Simulation summary

Calculations on Sr2Pt3Zn6 (space group P-62m) with r2SCAN yield a volume of 19.7 Å³ per atom.